Calculated properties

MnRh<sub>5</sub> (#65) / PBEsol / near-Fermi-level density of states (DOS, window half-width ≈ 0.4 eV): 1.177 states/eV per atom / spin polarization near E<sub>F</sub>: 24.67 % / max. atomic spin moment m<sub>s</sub>: 2.604 μ_B
Cr2Mn3Al (P4/mmm) / M06-SX / near-Fermi-level density of states (DOS, window half-width ≈ 0.4 eV): 0.197 states/eV per atom
CoRhPt4 (Cmmm), 1 + 1 superlattice / PBEsol / near-Fermi-level density of states (DOS, window half-width ≈ 0.4 eV): 1.253 states/eV per atom / spin polarization near E<sub>F</sub>: -22.71 % / max. atomic spin moment m<sub>s</sub>: 1.998 μ_B
SrAg2Al (Cmcm) / PBEsol / near-Fermi-level density of states (DOS, window half-width ≈ 0.4 eV): 0.514 states/eV per atom